## Ca1 In1 Mg1 (P4/nmm)
r2SCAN+SOC results
E_form: -0.42 eV per atom